Computed values

1. Al1 Si1 Y1(110) slab (I4_1md), film thickness 5.7 Å: r²SCAN workfunction 3.85 eV
2. YAuAgIn (F-43m), (110) surface, 9.7 Å film: HSE workfunction 3.80 eV
3. Ga2 La1 Ni1 Rh1(100) slab (P4/nmm), film thickness 8.5 Å: r2SCAN+rVV10 workfunction 3.94 eV
4. Ir3Co (Imm2), (100) surface, 4.0 Å film: HSE12s (remark: doubtful) workfunction 4.53 eV
5. B2 Cr1(11-20) slab (R-3m), film thickness 8.7 Å: GGA-PBEsol workfunction 5.11 eV; vs experimental value: B2 Cr1 (P6/mmm): work function = 3.2 eV (298 K)
6. Ba1 Co1 Si2(100) slab (Pmmn), film thickness 9.7 Å: vdW-DF3-opt1 workfunction 3.22 eV
7. Ag2 Al4 Ni1(100) slab (I4mm), film thickness 5.7 Å: HSEsol (remark: doubtful: the cells may differ in a second way, such as a distortion that only some of them made, so their differences needn't come from the stated change) workfunction 4.31 eV
8. TiZn6 (R-3m), (0001) surface, 6.9 Å film: GGA-PBEsol workfunction 4.06 eV
9. Mo8 Nb1 W2(100) slab (C2/m), film thickness 11.2 Å: vdW-DF2 workfunction 4.45 eV
10. Ti2PdCu2Zn2 (R-3m), (10-11) surface, 3.6 Å film: PBEsol+SOC workfunction 3.69 eV
11. Au8 Ge1 In2(001) slab (Immm), film thickness 17.7 Å: r²SCAN workfunction 4.53 eV
12. Ca1 Cu2 Zn2(100) slab (I4/mmm), film thickness 8.2 Å: r²SCAN workfunction 3.71 eV